Computed values

Compound	Symmetry	Method	Atomic volume [A^3/atom]
PdCu2Zn	P4/mmm	r2SCAN meta-GGA	12.8
potassium thallium bismuth iodide (K2TlBiI6)	R3	r²SCAN+rVV10	46.2
scandium zirconium nickel antimonide (ScZrNi2Sb2)	I-42d	r2SCAN meta-GGA	18.9
BaAu2Zn2	I4/mmm	r2SCAN meta-GGA	22.9